Computed values

| Formula | Space group | Case | Method | Remark | Result |
|---|---|---|---|---|---|
| ordered Hf0.5Zr0.5O2 | P-1 | point defect Ti(i), ordered alloy | DFT (r2SCAN) | the spin is unsure; a lower state may be missing | number of unpaired electrons per defect of charge +4 0.0; number of unpaired electrons per defect of charge +3 1; number of unpaired electrons per defect of charge +2 0.0; number of unpaired electrons per defect of charge +1 1; on-site magnetic moment of Ti in the +3 charge state, integrated over the PAW sphere 0.71 μ_B; on-site magnetic moment of Ti in the +1 charge state, integrated over the PAW sphere 0.64 μ_B |
| 4H-SiC | P63mc | point defect Pt(Si), lattice site of multiplicity 2 and Wyckoff letter b, bonded to 4 C, bond lengths averaging 1.89 Å | DFT (r2SCAN) | the spin is unsure | number of unpaired electrons per defect of charge +2 0.0; number of unpaired electrons per defect of charge +1 1; number of unpaired electrons per defect of charge 0 2; number of unpaired electrons per defect of charge -1 3; number of unpaired electrons per defect of charge -2 2; on-site magnetic moment of Pt in the +1 charge state, integrated over the PAW sphere 0.31 μ_B |
| GaN (gallium nitride) | - | point defect Ir(Ga) | DFT (r2SCAN) | the spin is unsure | number of unpaired electrons per defect of charge +2 0.0; number of unpaired electrons per defect of charge +1 1; number of unpaired electrons per defect of charge 0 2; number of unpaired electrons per defect of charge -1 3; on-site magnetic moment of Ir in the +1 charge state, integrated over the PAW sphere 0.56 μ_B; on-site magnetic moment of Ir in the 0 charge state, integrated over the PAW sphere 1.19 μ_B |
| B4C | Cm | interstitial Si | DFT (r2SCAN) | the spin is unsure; a lower state may be missing | number of unpaired electrons per defect of charge +4 0.0; number of unpaired electrons per defect of charge +2 0.0; number of unpaired electrons per defect of charge -1 1; on-site magnetic moment of Si in the -1 charge state, integrated over the PAW sphere -0.01 μ_B |